Simulation summary

According to r²SCAN, CaUF6 (P-6) has an energy of formation of -4.11 eV/atom.
At the r2SCAN+U level, monoclinic Co2Fr5O7 (Pc, no. 7) shows an energy of formation of -1.21 eV/atom.